DFT results

Task: estimate the rev-vdW-DF2 result for Zr(N(CH3)2)3 adsorbed on Al-terminated D023-ZrAl3(110).
Answer: shortest Zr-Al distance (adsorbate Zr, surface Al) 3.02 Å, shortest Zr_ads–Zr_surf distance 3.09 Å, shortest N-Al distance (adsorbate N, surface Al) 2.03 Å, internal Zr-C bond length of the adsorbate 2.78 Å, maximum Zr–N bond distance in the adsorbate 2.25 Å and maximum C–N bond distance in the adsorbate 1.48 Å